First-principles data

Task: estimate the r²SCAN result for an In atom (bonded to 6 O; to 7 O without the defect; 3.50 Å from the defect) at an O vacancy with one H 2.1 Å away (charge -1; as H on metal; the missing O was bonded to 3 In; the metals nearest to the vacant site are In at 1.7 Å, In at 1.8 Å, In at 2.2 Å, In at 3.6 Å and In at 3.9 Å) in amorphous ternary oxide containing indium and zinc in a mole ratio of 5 to 1 (remark: such values missed their lab check, which had only other elements; a learned potential made the glass; the structure isn't a minimum in HSE06; metals trap two of the electrons, and in HSE06 such forms are almost never as stable as charge +1).
Answer: ¹¹⁵In quadrupole coupling C_Q (eQV_zz/h) 183 MHz and EFG asymmetry parameter η 0.53